The point defect P_i in orthorhombic C2V3 in No. 63 was studied in r²SCAN, where its change in total magnetic moment of the cell on adding one P atom equals 0.00 μB.
Within r²SCAN, GaAsO4 in Cmmm (remark: no self-trapped carrier was found) is found to have an electron self-trapping energy of 0.00 eV.
Within r²SCAN, monoclinic NaS2Sb is found to have an E_f of -0.8 eV atom⁻¹.
triclinic Br4Pd4Te3 in No. 2 was studied in HSE06+D3, where its E_f equals -0.4 eV atom⁻¹.
Within r²SCAN, Ni5InAl4 in P4/mmm is found to have an E_f of -0.6 eV atom⁻¹.
Within HSE06+D3, GeTe7S16 in R-3m is found to have an E_f of 0.1 eV atom⁻¹.
trigonal AgScSe2(01-12) in No. 156 was studied in r²SCAN+rVV10, where its surface formation energy equals 0.5 J/m^2.
Zr2CdC in P63/mmc was studied in r²SCAN, where its E_f equals -0.6 eV atom⁻¹.
monoclinic Zn(C2H7ON4)(PO4) in No. 14 was studied in r²SCAN+rVV10, where its modulus of rigidity equals 16 GPa and its tensile modulus equals 42 GPa.
Within r²SCAN+rVV10, the (001) surface of NaYS4 in P4/nbm is found to have a surface formation energy of 0.5 J/m^2.
Within r²SCAN+rVV10, cubic BiK3Te3 in No. 198 is found to have a density of 4.34 g/cm³, an energy above the convex hull of competing phases of -13 meV atom⁻¹ and a cohesive energy Ec of 2.78 eV atom⁻¹.
Within r²SCAN+rVV10, the (110) surface of CsGaS3 in P21/c (remark: about 0.7 eV more on a face of like energy) is found to have a semilocal electron affinity χ = E_vac − EC of 1.85 eV and an IE (semilocal DFT) of 4.71 eV.